Computed values

compound & method & remark & result \\
\hline
Ti(CH3NCH2)(N(CH3)2)Cl2 adsorbed on Si/Ti-terminated Ti5Si3(0001) & rev-vdW-DF2 & the program warned about an electronic state; some starts fell apart, so it may be short-lived & nearest surface Si distance from adsorbate Ti 2.72 Å; shortest bond between an Ti atom of the adsorbate and an Ti atom of the surface 3.10 Å; nearest surface Ti distance from adsorbate C 2.27 Å; nearest surface Ti distance from adsorbate N 2.04 Å; nearest surface Ti distance from adsorbate Cl 2.40 Å; longest intra-adsorbate Ti-N bond length 2.19 Å \\
Ti(CH3CH(CH3)O)4 adsorbed on Si/Ti-terminated C54-TiSi2(131) (axes a < b < c) & rev-vdW-DF2 & - & nearest surface Si distance from adsorbate Ti 2.72 Å; shortest bond between an Ti atom of the adsorbate and an Ti atom of the surface 3.11 Å; nearest surface Ti distance from adsorbate O 1.91 Å; maximum C–C bond distance in the adsorbate 1.53 Å; longest intra-adsorbate Ti-O bond length 2.16 Å; longest intra-adsorbate C-O bond length 1.46 Å \\